With HSE (33% exact exchange) defect energies in mass action, we obtain for GaAs, doped with 10^19.7 cm⁻³ Zn, grown at 1000 °C with anion share 0.65 a log10 of the free hole concentration p in cm⁻³ of 19.70, a log₁₀ of the solute saturation concentration in cm⁻³ of 20.32 and a thermodynamic supersaturation of -0.344 eV.

Calculations on Cs3Pb2F11 (I4/mmm) with r2SCAN meta-GGA yield a net spin moment of 0.00 μB/atom.

With r2SCAN+rVV10, we obtain for a (0001)-oriented surface of LiRaPt2Al2 (P-3m1) a surface formation energy of 0.89 J/m².

With DFT (PBE), we obtain for AcPd2In3 (Cmcm) a ρ of 9.17 g/cm³, an energy relative to competing phases of 52 meV/atom, an atomization energy per atom of 3.56 eV per atom and a total DOS at the Fermi energy of 0.50 per eV per atom.